Simulation summary

With LAK on r²SCAN geometries, we obtain for a Zn atom (bonded to 4 O; to 5 O without the defect; 3.86 Å from the defect) at an O vacancy (charge +2; the missing O was bonded to 1 In, 1 Ga and 2 Zn; nearest metals Zn at 1.8 Å, In at 2.3 Å, Zn at 2.5 Å, Zn at 3.0 Å and Ga at 3.1 Å) in amorphous In-Ga-Zn-O (In:Ga:Zn = 1:1:2) (remark: such values missed their lab check; a learned potential made the glass; includes a lasting rearrangement of the glass) a quadrupole coupling C_Q of ⁶⁷Zn of 19.6 MHz. Calculations on a Zn atom (bonded to 5 O; to 4 O without the defect; 2.58 Å from the defect) at interstitial H (charge -1; as a hydroxyl; nearest metals Ga at 2.4 Å, Ga at 2.4 Å, Zn at 2.6 Å, Zn at 3.1 Å and Zn at 3.1 Å) in amorphous InGaZnO4 with HSE06 on r²SCAN geometries (remark: such values missed their lab check; a learned potential made the glass; metals trap two of the electrons, and in HSE06 such forms are almost never as stable as charge +1; includes a lasting rearrangement of the glass) yield a quadrupole coupling C_Q of ⁶⁷Zn of 12.7 MHz. With LAK on r²SCAN geometries, we obtain for a Zn atom (neighbours O at 2.01, 2.13, 2.15, 2.26 and 2.34 Å; H at 1.71 Å; nearest metal Zn at 2.82 Å; 1.71 Å from the defect) at interstitial H (charge -1; as H on metal; nearest metals Zn at 1.7 Å, Zn at 1.7 Å, In at 2.6 Å, Zn at 2.8 Å and Zn at 3.0 Å) in amorphous In-Zn oxide (In:Zn = 1:3) (remark: such values missed their lab check; a learned potential made the glass; usually not the lowest form at this charge; includes a lasting rearrangement of the glass) a quadrupole coupling C_Q of ⁶⁷Zn of 14.8 MHz and a field-gradient asymmetry η of 0.51. With LAK on r²SCAN geometries, we obtain for a Zn atom (bonded to 4 O; 2.55 Å from the defect) at interstitial H (charge +1; as a hydroxyl; nearest metals Zn at 2.3 Å, Zn at 2.6 Å, In at 2.6 Å, In at 2.6 Å and Ga at 2.8 Å) in amorphous In-Ga-Zn oxide (In:Ga:Zn = 5:1:3) (remark: such values missed their lab check; a learned potential made the glass) a quadrupole coupling C_Q of ⁶⁷Zn of -20.8 MHz.